Calculated properties

crystal	space group	method	unit-cell parameter a [Å]	observed
rock-salt AgF	Fm-3m	revTPSS	4.911	a = 4.93 Å (NaCl type)